Relaxed structures from a DFT study of interstitial B in MgZnSe2 (P-4m2)

They can include metastable forms and reference structures, such as a clean host or a free molecule. Learned potentials proposed many of the starting structures, and made any amorphous part.

A periodic cell (BMg12Se24Zn12, charge -1), relaxed in r2SCAN+rVV10 with forces of up to 0.12 eV/Å left:
49
Lattice="-4.0806 -8.1612 -5.8158 4.0806 -8.1612 5.8158 -8.1612 4.0806 5.8158" pbc="T T T"
B -4.075 -6.104 -3.452
Zn -5.952 -6.083 -2.718
Zn -2.209 -6.115 -2.69
Se -2.164 -12.158 -1.675
Se -6.181 -8.234 -1.391
Se -1.945 -8.24 -1.376
Se -6.224 -3.967 -1.37
Se -1.962 -3.98 -1.381
Mg -4.045 -12.281 0.038
Mg -4.068 -8.191 -0.002
Mg -4.087 -3.997 -0.02
Mg 0.073 -8.212 0.108
Mg -8.275 -3.988 0.089
Mg 0.044 -4.038 0.116
Se 0.037 -14.295 0.4
Se -4.018 -6.08 1.446
Se -0.023 -10.328 1.533
Se -4.073 -10.222 1.538
Se -8.164 -6.083 1.528
Se -0.004 -6.129 1.548
Se -4.122 -2.019 1.584
Se -0.049 -1.927 1.554
Se -8.275 -2.001 1.653
Zn -6.04 -6.029 2.803
Zn -6.119 -10.217 2.92
Zn -2.052 -6.123 2.922
Zn -10.223 -6.003 2.869
Zn -6.194 -2.026 2.931
Zn -2.067 -10.213 2.954
Zn 2.027 -6.138 2.95
Zn -2.095 -2.018 2.969
Se 1.91 -8.278 4.131
Se -6.024 -8.064 4.137
Se -6.05 -12.348 4.158
Se -2.044 -8.154 4.31
Se -6.102 -4.08 4.314
Se -2.017 -4.091 4.309
Se -6.132 0.01 4.329
Mg -8.181 -7.897 5.445
Mg -4.11 -8.224 5.824
Mg 0.021 -8.172 5.832
Mg -4.055 -4.096 5.821
Mg -4.124 -0.015 5.891
Se -4.041 -6.161 7.307
Se 0.149 -6.16 7.354
Se -4.103 -2.077 7.386
Zn -6.103 -6.249 8.641
Zn -1.919 -6.206 8.616
Mg -4.122 -4.371 11.271

A periodic cell (BMg24Se48Zn24, atomic moments summing to 0.7 μB), relaxed in r2SCAN+rVV10:
97
Lattice="0 8.1612 11.6317 8.1612 -12.2419 0 8.1612 12.2419 0" pbc="T T T"
Mg 4.07 -0.019 0.036
Mg 8.149 -0.024 0.033
Mg 12.23 -0.027 0.016
Mg 4.068 4.066 0.027
Mg 8.159 4.064 0.025
Mg 8.148 12.215 0.022
Mg 4.107 -4.075 0.054
Mg 8.117 -4.078 0.051
Se 8.236 -10.168 1.448
Se 12.154 -2.095 1.478
Se 4.077 2.027 1.549
Se 8.144 2.023 1.546
Se 12.167 2.063 1.457
Se 8.155 6.1 1.549
Se 8.232 10.145 1.479
Se 8.145 -6.121 1.563
Se 4.082 -2.044 1.576
Se 8.136 -2.048 1.575
Se 4.076 6.099 1.551
Se 12.248 6.122 1.563
Zn 14.288 1.908 2.712
Zn 6.115 10.306 2.716
Zn 10.197 -6.129 2.925
Zn 10.187 -2.081 2.932
Zn 6.11 2.048 2.929
Zn 2.032 2.061 2.92
Zn 10.195 2.056 2.909
Zn 10.196 6.117 2.924
Zn 6.117 6.17 2.944
Zn 10.196 10.169 2.937
Zn 6.117 -6.187 2.965
Zn 6.107 -2.075 2.954
B 14.277 -0.002 3.519
Se 14.283 3.957 4.235
Se 6.116 8.254 4.237
Se 6.113 -4.117 4.334
Se 10.194 -4.099 4.323
Se 6.094 -0.009 4.304
Se 10.189 -0.005 4.296
Se 2.033 4.078 4.315
Se 6.117 4.094 4.3
Se 10.199 4.073 4.307
Se 10.194 8.145 4.325
Se 10.17 12.236 4.3
Se 6.083 12.103 5.393
Mg 4.069 -0.009 5.826
Mg 8.12 -0.021 5.812
Mg 4.08 4.084 5.83
Mg 8.155 4.07 5.826
Mg 12.27 4.062 5.788
Mg 16.286 4.063 5.798
Mg 4.107 8.181 5.801
Mg 8.118 8.171 5.805
Mg 8.157 -4.101 5.851
Mg 12.23 8.144 5.854
Mg 11.849 -0.004 6.187
Mg 8.481 12.237 6.176
Se 4.071 2.032 7.347
Se 8.146 2.02 7.34
Se 4.088 6.132 7.337
Se 8.138 6.119 7.335
Se 8.148 -6.15 7.355
Se 8.147 -2.047 7.363
Se 12.243 6.088 7.354
Se 12.231 10.198 7.366
Se 12.175 2.136 7.459
Se 3.996 10.102 7.483
Se 8.211 10.1 7.48
Se 8.209 14.371 7.464
Zn 6.11 -2.049 8.745
Zn 6.111 2.033 8.72
Zn 2.046 6.11 8.71
Zn 6.114 6.111 8.739
Zn 10.181 6.099 8.704
Zn 14.274 6.117 8.748
Zn 10.125 -2.1 8.835
Zn 10.127 2.079 8.794
Zn 10.248 10.136 8.825
Zn 6.104 10.184 8.775
Zn 6.11 14.282 8.765
Zn 10.254 14.325 8.811
Se 6.111 0.003 10.109
Se 10.197 0.005 10.119
Se 6.112 4.067 10.116
Se 10.137 4.102 10.147
Se 14.27 4.082 10.14
Se 6.11 8.132 10.147
Se 10.195 8.094 10.148
Se 14.272 8.155 10.128
Se 6.113 12.234 10.133
Se 10.192 12.241 10.119
Se 2.088 4.109 10.152
Se 2.023 8.098 10.155
Mg 8.156 0.045 11.62
Mg 12.204 4.025 11.62
Mg 12.228 12.281 11.626
Mg 8.178 16.269 11.622

A periodic cell (BMg24Se48Zn24, atomic moments summing to 0.5 μB), relaxed in r2SCAN+rVV10:
97
Lattice="0 8.1612 11.6317 8.1612 -12.2419 0 8.1612 12.2419 0" pbc="T T T"
Mg 8.145 -8.147 0.03
Mg 4.086 -4.058 0.008
Mg 8.156 -4.061 0.004
Mg 12.246 -4.05 0.023
Mg 0.015 0.037 0.034
Mg 8.144 0.011 0
Mg 12.246 0.008 0.012
Mg 8.171 8.185 0.003
Se 5.051 2.165 1.037
Se 7.972 -10.173 1.538
Se 8.15 -6.094 1.536
Se 8.179 -2.021 1.532
Se 12.254 -2.021 1.549
Se 8.394 2.05 1.538
Se 12.264 2.061 1.506
Se 8.184 6.132 1.52
Se 12.243 6.137 1.522
Se 8.172 10.22 1.537
Se 4.084 -2.031 1.555
B 3.317 1.611 1.579
Se 4.08 6.147 1.551
Zn 6.109 -6.097 2.922
Zn 10.177 -6.128 2.933
Zn 6.143 -2.019 2.896
Zn 10.217 -2.03 2.929
Zn 1.857 1.957 2.894
Zn 10.217 6.126 2.923
Zn 6.151 6.156 2.894
Zn 6.141 10.228 2.929
Zn 10.195 10.217 2.938
Zn 10.345 2.044 2.983
Zn 14.2 2.07 2.971
Zn 6.512 2.112 3.087
Se 10.202 -4.075 4.299
Se 6.121 -4.047 4.295
Se 6.125 0.033 4.293
Se 10.219 -0.005 4.334
Se 14.264 0.011 4.328
Se 2.013 4.057 4.266
Se 6.155 4.142 4.34
Se 10.227 4.099 4.325
Se 14.256 4.125 4.322
Se 6.13 8.179 4.299
Se 10.212 8.159 4.3
Se 10.132 12.198 4.377
Mg 8.162 -8.128 5.795
Mg 8.158 -4.068 5.817
Mg 4.06 0.018 5.814
Mg 8.162 -0.002 5.838
Mg 4.045 4.065 5.791
Mg 4.084 8.159 5.817
Mg 8.174 8.164 5.816
Mg 12.248 8.174 5.822
Mg 12.248 -0.005 5.865
Mg 8.2 4.095 5.863
Mg 12.245 4.106 5.87
Mg 8.115 12.23 5.884
Se 8.139 -6.107 7.337
Se 8.158 -2.039 7.349
Se 4.095 2.048 7.342
Se 4.077 6.105 7.316
Se 12.254 10.215 7.34
Se 8.2 14.324 7.323
Se 8.18 2.038 7.364
Se 12.249 2.05 7.37
Se 8.198 6.136 7.353
Se 12.25 6.153 7.369
Se 4.095 10.185 7.364
Se 8.159 10.177 7.37
Zn 10.203 -2.055 8.712
Zn 6.119 -2.04 8.736
Zn 6.127 2.045 8.732
Zn 2.026 6.104 8.687
Zn 6.131 6.092 8.678
Zn 10.214 10.201 8.722
Zn 10.218 14.298 8.73
Zn 6.175 14.357 8.684
Zn 10.211 2.039 8.754
Zn 10.217 6.139 8.753
Zn 14.286 6.155 8.751
Zn 6.129 10.161 8.755
Se 6.218 12.3 10.008
Se 6.133 0.008 10.102
Se 10.199 -0.024 10.132
Se 2.048 4.093 10.111
Se 6.122 4.083 10.106
Se 10.209 4.087 10.126
Se 14.286 4.111 10.122
Se 1.994 8.138 10.053
Se 6.115 8.086 10.078
Se 10.203 8.176 10.126
Se 14.292 8.181 10.132
Se 10.229 12.251 10.089
Mg 4.156 12.447 11.48
Mg 4.017 8.099 11.572
Mg 8.202 12.255 11.627
Mg 12.258 12.266 11.625

A periodic cell (BMg12Se24Zn12, charge +1), relaxed in r2SCAN+rVV10 with forces of up to 0.12 eV/Å left:
49
Lattice="-4.0806 -8.1612 -5.8158 4.0806 -8.1612 5.8158 -8.1612 4.0806 5.8158" pbc="T T T"
Zn -3.182 -6.119 -3.741
Zn -6.471 -6.089 -2.844
Se -2.156 -12.083 -1.73
Se -6.011 -8.122 -1.561
Se -1.767 -7.927 -1.519
Se -1.794 -4.337 -1.512
Se -6.1 -4.077 -1.487
Mg -4.052 -12.224 -0.013
Mg -3.94 -8.092 -0.049
Mg -3.969 -4.162 -0.026
Mg -8.002 -8.145 0.055
Mg -8.113 -4.021 0.122
Se -0.995 -14.252 0.868
Se -0.035 -10.348 1.514
Se -4.034 -10.163 1.468
Se -3.998 -2.081 1.492
Se 0.049 -1.901 1.49
Se -8.03 -6.085 1.567
Se -4.02 -6.141 1.56
Se 0.008 -6.149 1.595
Se -8.088 -2.037 1.856
Zn -10.121 -5.914 2.814
Zn -6.042 -10.178 2.905
Zn -2.062 -10.216 2.911
Zn -1.983 -2.039 2.903
Zn -6.022 -6.126 2.984
Zn -2.031 -6.149 2.996
Zn -5.913 -2.048 3.041
B -9.729 -2.046 3.169
Se 1.894 -8.304 4.13
Se -2.089 -8.222 4.349
Se -2.001 -4.064 4.289
Se -6.066 -12.176 4.369
Se -6.067 -8.189 4.355
Se -5.986 -4.109 4.383
Se -5.982 0.011 4.398
Mg -8.289 -8.047 5.543
Mg -0.014 -8.169 5.828
Mg -4.074 -8.21 5.946
Mg -3.968 -4.09 5.898
Mg -7.972 -4.121 5.956
Mg -7.978 -0.003 5.967
Se -0.255 -6.102 7.33
Se -4.106 -6.151 7.404
Se -4.015 -2.028 7.393
Zn -6.154 -6.317 8.674
Zn -6.088 -2.043 8.72
Zn -2.136 -6.109 8.852
Mg -4.212 -4.157 11.388

A periodic cell (BMg12Se24Zn12, charge +3), relaxed in HSE06:
49
Lattice="-4.0806 -8.1612 -5.8158 4.0806 -8.1612 5.8158 -8.1612 4.0806 5.8158" pbc="T T T"
Zn -2.06 -10.192 -2.869
Zn -6.48 -6.134 -2.677
Zn -2.019 -6.131 -2.694
Se -6.095 -8.2 -1.575
Se -6.043 -4.078 -1.56
Se -2.071 -12.242 -1.546
Se -2.041 -8.19 -1.476
Se -2.002 -4.062 -1.483
Mg -0.149 -12.131 0.029
Mg -8.087 -8.179 0
Mg -4.095 -8.162 -0.007
Mg -8.023 -4.188 -0.001
Mg -4.029 -4.146 0.006
Mg -0.113 -0.131 0.006
Mg -0.06 -8.149 0.08
Mg -0.007 -4.11 0.057
Se 0.364 -14.297 1.289
Se -8.486 -2.03 1.277
Se -4.073 -2.047 1.449
Se -4.065 -10.198 1.49
Se -4.046 -6.16 1.547
Se 0.007 -6.121 1.548
Se 0.025 -2.078 1.542
Se -0.01 -10.18 1.569
Se -8.166 -6.172 1.551
Zn -6.098 -5.731 2.643
Zn -6.135 -10.213 2.695
Zn -2.034 -2.088 2.84
Zn -2.064 -10.158 2.896
Zn -1.992 -6.103 2.941
Zn 2.033 -6.114 2.914
Zn 1.989 -10.21 2.958
Zn -5.709 -2.035 3.169
Se 2.031 -8.155 4.27
Se -2.028 -8.147 4.287
Se -6.176 -4.062 4.348
Se -2.083 -4.063 4.273
Se -6.112 0.014 4.341
Se -6.107 -11.901 4.546
Se -6.153 -8.529 4.552
Mg -0.036 -4.011 5.737
B -6.116 -10.207 5.818
Mg 0.014 -8.156 5.763
Mg -4 -8.019 5.798
Mg -4.068 -4.068 5.809
Se -0.012 -6.074 7.264
Se -4.125 -2.04 7.305
Se -4.127 -6.061 7.373
Zn -2.05 -6.494 8.431

A periodic cell (BMg12Se24Zn12, charge +2, net moment 1 μB), relaxed in HSE06:
49
Lattice="-4.0806 -8.1612 -5.8158 4.0806 -8.1612 5.8158 -8.1612 4.0806 5.8158" pbc="T T T"
Mg -4.043 -8.224 -5.755
Se -4.042 -6.166 -4.052
Zn -2.081 -10.266 -2.96
Zn -6.292 -6.206 -2.842
B -2.726 -6.156 -2.504
Se -2.278 -7.922 -1.568
Se -2.241 -4.352 -1.633
Se -6.058 -4.109 -1.644
Se -2.026 -12.221 -1.452
Se -6.222 -8.192 -1.454
Mg -8.09 -4.216 -0.175
Mg -0.09 -8.034 -0.021
Mg -0.074 -4.152 -0.04
Mg 0.013 -12.236 0.08
Mg -4.269 -8.124 0.14
Mg -4.226 -4.116 0.096
Se -7.345 -2.032 0.974
Se -0.062 -10.127 1.447
Se -4.119 -10.208 1.537
Se 0.009 -6.08 1.549
Se -0.015 -2.115 1.514
Se -3.867 -2.05 1.496
Se -8.186 -6.064 1.567
Se -4.131 -6.101 1.618
Zn -9.162 -2.016 2.262
Zn 1.952 -10.125 2.8
Zn -6.148 -10.2 2.923
Zn -2.074 -10.167 2.871
Zn -2.025 -6.04 2.902
Zn -6.168 -6.116 2.991
Zn 2.043 -6.115 2.96
Zn -1.961 -2.081 3.011
Zn -5.79 -2.036 2.978
Se -1.934 -8.111 4.186
Se -6.14 -12.242 4.313
Se -6.152 -8.182 4.345
Se 2.085 -8.195 4.334
Se -6.19 -4.039 4.317
Se -6.183 -0.009 4.286
Se -2.091 -4.09 4.377
Mg -3.981 -8.007 5.614
Mg 0.015 -8.172 5.805
Mg -0.025 -4.081 5.841
Mg -4.155 -4.078 5.877
Mg -4.19 0.008 5.893
Se -0.056 -6.143 7.325
Se -4.128 -6.173 7.359
Se -4.111 -2.034 7.381
Zn -2.078 -6.119 8.734

A periodic cell (BMg12Se24Zn12, charge +1), relaxed in HSE06:
49
Lattice="-4.0806 -8.1612 -5.8158 4.0806 -8.1612 5.8158 -8.1612 4.0806 5.8158" pbc="T T T"
Mg -4.071 -8.182 -5.72
Se -4.06 -6.174 -4.038
Zn -2.082 -10.13 -2.857
Zn -6.248 -6.238 -2.895
B -2.489 -6.131 -2.65
Se -6.098 -4.139 -1.683
Se -2.022 -12.206 -1.45
Se -2.309 -7.909 -1.509
Se -2.308 -4.315 -1.547
Se -6.26 -8.187 -1.425
Mg -8.095 -4.216 -0.18
Mg -0.142 -4.111 -0.06
Mg -0.132 -8.043 -0.032
Mg -0.003 -12.285 0.119
Mg -4.27 -8.105 0.13
Mg -4.272 -4.084 0.083
Se -7.162 -2.043 0.855
Se -0.043 -10.139 1.45
Se -4.137 -10.206 1.532
Se 0.008 -6.06 1.523
Se 0.016 -2.095 1.54
Se -3.835 -2.042 1.527
Se -4.165 -6.077 1.625
Se -8.208 -6.05 1.589
Zn -9.016 -2.025 2.102
Zn 1.934 -10.271 2.901
Zn -6.152 -10.21 2.937
Zn -2.07 -10.187 2.85
Zn -2.032 -6.012 2.868
Zn -6.184 -6.119 3.008
Zn 2.018 -6.117 2.973
Zn -1.928 -2.062 3.033
Zn -5.788 -2.034 2.975
Se -1.924 -8.092 4.133
Se -6.166 -12.255 4.324
Se 2.076 -8.216 4.325
Se -6.199 -4.034 4.33
Se -6.212 -0.014 4.297
Se -6.158 -8.194 4.367
Se -2.093 -4.09 4.39
Mg -3.952 -8.023 5.599
Mg 0 -8.189 5.797
Mg -0.017 -4.097 5.849
Mg -4.167 -4.097 5.892
Mg -4.228 0.014 5.917
Se -0.078 -6.163 7.328
Se -4.16 -6.203 7.362
Se -4.125 -2.044 7.394
Zn -2.104 -6.135 8.727

A periodic cell (BMg12Se24Zn12, net moment 1 μB), relaxed in HSE06 with forces of up to 0.18 eV/Å left:
49
Lattice="-4.0806 -8.1612 -5.8158 4.0806 -8.1612 5.8158 -8.1612 4.0806 5.8158" pbc="T T T"
B -4.026 -6.126 -3.501
Zn -2.146 -6.124 -2.675
Zn -6.015 -6.12 -2.619
Se -2.139 -12.195 -1.673
Se -6.106 -8.243 -1.39
Se -1.959 -8.234 -1.403
Se -6.124 -4.008 -1.373
Se -1.967 -4.021 -1.399
Mg -4.01 -12.312 0.06
Mg -8.165 -8.186 0.075
Mg -4.023 -8.2 0.059
Mg 0.05 -4.067 0.108
Mg -8.177 -4.032 0.116
Mg -4.032 -4.038 0.064
Se -0.588 -14.305 0.55
Se -4.036 -10.251 1.549
Se -0.006 -10.333 1.517
Se -0.011 -6.154 1.534
Se -8.126 -6.119 1.547
Se -4.02 -6.118 1.528
Se -0.03 -1.958 1.54
Se -4.101 -2.029 1.607
Se -8.25 -2.029 1.664
Zn -6.083 -10.236 2.911
Zn -6.048 -6.097 2.894
Zn -10.208 -6.036 2.86
Zn -2.025 -10.215 2.956
Zn -2.021 -6.145 2.969
Zn -2.058 -2.061 2.968
Zn -6.166 -2.044 2.972
Se 1.927 -8.266 4.155
Se -5.996 -8.159 4.244
Se -6.02 -12.293 4.265
Se -6.081 -4.104 4.339
Se -1.984 -4.105 4.348
Se -1.992 -8.184 4.351
Se -6.11 -0.007 4.365
Mg -8.164 -7.924 5.455
Mg -4.033 -4.114 5.841
Mg -4.034 -8.228 5.876
Mg 0.057 -8.163 5.886
Mg -8.086 -4.143 5.9
Se -4.023 -6.165 7.346
Se 0.117 -6.155 7.444
Se -4.056 -2.083 7.375
Zn -6.103 -6.242 8.651
Zn -1.956 -6.186 8.711
Zn -6.125 -2.075 8.703
Mg -4.106 -4.377 11.288

A periodic cell (BMg12Se24Zn12, charge -1), relaxed in HSE06 with forces of up to 0.12 eV/Å left:
49
Lattice="-4.0806 -8.1612 -5.8158 4.0806 -8.1612 5.8158 -8.1612 4.0806 5.8158" pbc="T T T"
B -4.122 -6.126 -3.552
Zn -2.074 -10.079 -2.948
Zn -2.199 -6.109 -2.926
Zn -5.844 -6.124 -2.468
Se -2.144 -12.17 -1.71
Se -1.977 -8.175 -1.445
Se -1.998 -4.061 -1.44
Se -6.162 -8.294 -1.284
Se -6.165 -3.954 -1.297
Mg -4.017 -8.206 0.049
Mg -3.947 -12.37 0.093
Mg -8.214 -8.198 0.138
Mg -0.01 -4.054 0.092
Mg -8.204 -4.013 0.148
Mg -4.033 -4.018 0.052
Se -0.771 -14.304 0.455
Se -0.025 -10.367 1.464
Se -4.015 -10.263 1.544
Se -0.013 -6.16 1.509
Se -4.009 -6.109 1.523
Se -0.042 -1.929 1.516
Se -8.131 -6.106 1.572
Se -4.053 -2.017 1.618
Se -8.171 -1.999 1.663
Zn -6.063 -10.248 2.914
Zn 2.014 -6.167 2.908
Zn -6.035 -6.089 2.893
Zn -2.009 -10.233 2.964
Zn -2.007 -6.135 2.967
Zn -6.106 -2.032 2.984
Zn -2.026 -2.04 3.008
Se 1.911 -8.308 4.119
Se -5.956 -8.157 4.232
Se -6.02 -12.299 4.274
Se -1.942 -8.176 4.34
Se -6.064 -4.101 4.351
Se -1.948 -4.111 4.369
Se -6.133 -0.007 4.398
Mg -8.143 -8.037 5.442
Mg -3.984 -8.221 5.854
Mg 0.108 -8.116 5.917
Mg -8.118 -4.16 5.867
Mg -4.01 -4.123 5.851
Se -4.032 -6.176 7.349
Se -4.066 -2.11 7.41
Se 0.12 -6.162 7.516
Zn -6.14 -6.28 8.631
Zn -1.959 -6.196 8.714
Mg -4.116 -4.281 11.293

A periodic cell (BMg12Se24Zn12, charge -3), relaxed in HSE06 with forces of up to 0.11 eV/Å left:
49
Lattice="-4.0806 -8.1612 -5.8158 4.0806 -8.1612 5.8158 -8.1612 4.0806 5.8158" pbc="T T T"
Zn -2.232 -10.46 -2.97
Zn -2.161 -6.201 -2.881
Zn -6.198 -6.074 -2.726
Se -2.267 -8.373 -1.724
Se -2.177 -4.133 -1.563
Se -6.237 -8.202 -1.465
Se -6.192 -4.007 -1.525
Se -2.124 -12.318 -1.348
Mg -0.203 -8.157 -0.208
Mg -4.126 -8.154 0.021
Mg -4.217 -4.165 -0.01
Mg -0.064 -12.294 0.138
Mg -0.343 -4.712 0.149
Mg -8.102 -4.201 0.055
Mg -4.208 -12.136 0.161
Mg 0.049 -0.248 0.185
B -0.9 -6.596 1.276
Se -0.13 -14.414 1.548
Se 0.082 -10.194 1.457
Se -8.328 -6.289 1.517
Se -0.173 -2.424 1.498
Se -8.265 -2.105 1.545
Se -4.143 -2.092 1.54
Se -3.769 -10.087 1.621
Se -4.253 -6.149 1.56
Zn -1.595 -8.398 2.174
Zn -1.924 -5.722 2.802
Zn 1.981 -10.22 2.939
Zn -6.26 -6.265 2.869
Zn -6.197 -2.066 2.909
Zn -5.741 -10.191 3.021
Zn -2.129 -2.093 2.99
Se -6.246 -4.183 4.153
Se -6.108 -12.288 4.413
Se -6.169 -8.202 4.425
Se -6.32 -0.087 4.371
Se -2.101 -7.956 4.545
Se -2.259 -3.988 4.53
Se 2.074 -8.324 4.555
Mg -4.132 -8.145 5.94
Mg -0.064 -8.137 5.936
Mg -4.243 -0.197 5.865
Mg -4.493 -3.968 6.015
Se -6.916 -2.414 7.141
Se -4.117 -6.077 7.429
Se -0.056 -6.079 7.45
Se -3.72 -2.054 7.545
Zn -2.089 -6.183 8.842
Zn -5.688 -2.17 9.122

A periodic cell (BMg12Se24Zn12, charge -2, net moment 1 μB), relaxed in HSE06 with forces of up to 0.12 eV/Å left:
49
Lattice="-4.0806 -8.1612 -5.8158 4.0806 -8.1612 5.8158 -8.1612 4.0806 5.8158" pbc="T T T"
Zn -2.192 -10.382 -2.926
Zn -2.123 -6.206 -2.891
Zn -6.195 -6.033 -2.75
Se -2.172 -8.321 -1.629
Se -6.196 -3.961 -1.562
Se -6.234 -8.155 -1.482
Se -2.129 -4.201 -1.463
Se -2.095 -12.313 -1.377
Mg -0.104 -8.355 -0.092
Mg -4.144 -8.13 -0.005
Mg -8.103 -4.185 0.023
Mg -4.255 -4.128 -0.019
Mg -0.042 -12.335 0.128
Mg -4.166 -12.153 0.135
Mg 0.04 -0.211 0.142
Mg -0.294 -4.592 0.283
B -0.924 -6.705 1.441
Se -8.329 -6.254 1.516
Se -4.29 -6.125 1.538
Se -0.15 -2.333 1.548
Se -8.244 -2.107 1.535
Se -4.165 -2.06 1.53
Se -0.1 -14.424 1.571
Se 0.072 -10.31 1.58
Se -3.833 -10.074 1.588
Zn -1.719 -8.577 2.161
Zn -2.082 -5.733 2.811
Zn -6.277 -6.25 2.876
Zn -6.203 -2.056 2.937
Zn 2.039 -10.29 2.998
Zn -5.816 -10.207 2.998
Zn -2.159 -2.023 2.971
Se -6.211 -4.189 4.186
Se -6.118 -12.288 4.383
Se -6.173 -8.21 4.394
Se -6.324 -0.072 4.399
Se 2.066 -8.299 4.493
Se -2.105 -7.871 4.483
Se -2.201 -3.946 4.483
Mg -4.221 -0.146 5.843
Mg -4.126 -8.169 5.902
Mg -0.068 -8.119 5.895
Mg -4.341 -4.062 5.941
Se -7.053 -2.412 7.083
Se -4.106 -6.127 7.43
Se -0.048 -6.08 7.424
Se -3.796 -2.074 7.483
Zn -2.069 -6.195 8.833
Zn -5.714 -2.145 9.062

A periodic cell (BMg12Se24Zn12, charge -1, net moment 2 μB), relaxed in HSE06:
49
Lattice="-4.0806 -8.1612 -5.8158 4.0806 -8.1612 5.8158 -8.1612 4.0806 5.8158" pbc="T T T"
Zn -6.591 -6.125 -2.623
Se -1.958 -12.204 -1.591
Se -1.984 -8.102 -1.531
Se -2.03 -4.099 -1.51
Se -6.149 -8.199 -1.408
Se -6.19 -4.039 -1.42
Mg -3.929 -12.324 0.029
Mg -4.008 -8.146 -0.012
Mg -4.059 -4.076 -0.006
Mg -8.189 -8.159 0.098
Mg -0.043 -4.054 0.054
Mg -8.25 -3.989 0.076
Se -1.228 -14.248 1.164
B 0.735 -14.259 1.252
Se -0.057 -10.258 1.482
Se -4.067 -10.225 1.476
Se -8.13 -6.07 1.525
Se -4.018 -6.109 1.519
Se 0.029 -6.137 1.516
Se -3.975 -2.039 1.54
Se 0.038 -1.972 1.526
Se -7.932 -1.994 1.574
Zn -10.137 -1.998 2.721
Zn -6.094 -10.224 2.888
Zn -2.063 -10.221 2.899
Zn 1.926 -10.246 2.913
Zn -10.175 -6.06 2.924
Zn -6.066 -6.089 2.882
Zn -1.985 -6.129 2.931
Zn 2.053 -6.142 2.935
Zn -1.962 -2.041 2.942
Zn -5.967 -2.022 2.971
Se -6.039 -8.149 4.21
Se -6.131 -12.264 4.267
Se -1.984 -8.182 4.298
Se 2.066 -8.214 4.26
Se -6.052 -4.086 4.323
Se -1.942 -4.091 4.332
Se -6.139 0 4.389
Mg -8.034 -8.248 5.801
Mg -4.05 -8.205 5.803
Mg 0.078 -8.141 5.847
Mg -8.133 -4.107 5.813
Mg -4.005 -4.112 5.827
Mg -8.112 -12.134 5.855
Se -4.229 -6.163 7.304
Se -4.069 -2.078 7.348
Se -0.325 -6.15 7.389
Zn -2.299 -6.164 8.778

A periodic cell (BMg12Se24Zn12, charge +3), relaxed in DD-RSH-CAM:
49
Lattice="-4.0806 -8.1612 -5.8158 4.0806 -8.1612 5.8158 -8.1612 4.0806 5.8158" pbc="T T T"
Zn -2.058 -10.193 -2.871
Zn -6.458 -6.135 -2.693
Zn -2.018 -6.131 -2.693
Se -6.096 -8.201 -1.558
Se -2.073 -12.242 -1.53
Se -2.04 -8.192 -1.461
Se -6.041 -4.079 -1.543
Se -2 -4.06 -1.468
Mg -0.151 -12.13 0.029
Mg -8.09 -8.179 0.001
Mg -4.095 -8.163 -0.007
Mg -8.023 -4.187 -0.002
Mg -4.027 -4.142 0.006
Mg -0.114 -0.133 0.006
Mg -0.059 -8.149 0.08
Mg -0.003 -4.11 0.056
Se 0.363 -14.297 1.276
Se -8.484 -2.029 1.264
Se -4.084 -2.047 1.439
Se -4.063 -10.199 1.475
Se -8.165 -6.172 1.534
Se -4.046 -6.16 1.529
Se 0.007 -6.121 1.532
Se 0.025 -2.079 1.527
Se -0.012 -10.18 1.553
Zn -6.135 -10.214 2.693
Zn -6.097 -5.755 2.66
Zn -2.036 -2.087 2.838
Zn -2.064 -10.159 2.9
Zn -1.993 -6.103 2.939
Zn 2.033 -6.113 2.913
Zn 1.988 -10.209 2.956
Zn -5.731 -2.034 3.166
Se 2.031 -8.154 4.283
Se -2.027 -8.146 4.305
Se -2.084 -4.062 4.288
Se -6.177 -4.071 4.364
Se -6.11 0.026 4.354
Se -6.108 -11.902 4.558
Se -6.155 -8.527 4.562
Mg -0.036 -4.013 5.738
B -6.117 -10.206 5.817
Mg 0.017 -8.157 5.764
Mg -4.001 -8.016 5.796
Mg -4.071 -4.072 5.809
Se -0.004 -6.075 7.249
Se -4.127 -2.042 7.287
Se -4.128 -6.061 7.359
Zn -2.047 -6.469 8.443

A periodic cell (BMg12Se24Zn12, charge +2, net moment 1 μB), relaxed in DD-RSH-CAM with forces of up to 0.20 eV/Å left:
49
Lattice="-4.0806 -8.1612 -5.8158 4.0806 -8.1612 5.8158 -8.1612 4.0806 5.8158" pbc="T T T"
Mg -4.043 -8.221 -5.751
Se -4.029 -6.165 -4.054
Zn -2.083 -10.262 -2.955
Zn -6.289 -6.212 -2.848
B -2.736 -6.155 -2.486
Se -2.281 -7.92 -1.56
Se -2.245 -4.353 -1.624
Se -6.053 -4.115 -1.638
Se -2.025 -12.22 -1.434
Se -6.224 -8.192 -1.437
Mg -8.082 -4.214 -0.177
Mg -0.093 -8.034 -0.023
Mg -0.076 -4.154 -0.044
Mg 0.013 -12.238 0.084
Mg -4.269 -8.123 0.137
Mg -4.227 -4.116 0.092
Se -7.35 -2.032 0.963
Se -0.064 -10.125 1.428
Se -4.117 -10.205 1.521
Se 0.008 -6.08 1.532
Se -3.861 -2.052 1.476
Se -0.015 -2.118 1.495
Se -8.188 -6.062 1.551
Se -4.134 -6.102 1.602
Zn -9.161 -2.013 2.273
Zn 1.948 -10.13 2.805
Zn -6.148 -10.201 2.922
Zn -2.073 -10.168 2.872
Zn -2.026 -6.036 2.9
Zn -6.171 -6.117 2.993
Zn 2.041 -6.116 2.963
Zn -1.959 -2.08 3.011
Zn -5.788 -2.035 2.972
Se -1.929 -8.108 4.195
Se -6.137 -12.24 4.334
Se 2.089 -8.198 4.35
Se -6.193 -4.037 4.33
Se -6.186 -0.009 4.299
Se -6.149 -8.186 4.365
Se -2.092 -4.09 4.393
Mg -3.973 -8.008 5.613
Mg 0.016 -8.173 5.804
Mg -0.026 -4.081 5.842
Mg -4.156 -4.079 5.877
Mg -4.192 0.009 5.892
Se -4.131 -6.174 7.345
Se -0.056 -6.144 7.308
Se -4.114 -2.035 7.365
Zn -2.079 -6.117 8.732
